Formula & Space group & Method & Calculated minimum direct band gap [eV] & Calculated energy gap including spin-orbit interaction [eV] \\
\hline
RaLa$_{2}$CoS$_{5}$ & I4/mcm, tetragonal & HSE06 & 2.59 & 2.48 \\